Calculated properties

Task: estimate the GGA-PBEsol result for ordered CaTe0.75Se0.25 (space group Pm-3m, no. 221).
Answer: volume 29.9 Å3/atom

Q: What does PET-OMat-S (machine-learned potential) give for ordered Cd0.5Hg0.5S0.5Se0.5 (space group R3m, no. 160)?
A: The volume is 28.4 Å3/atom.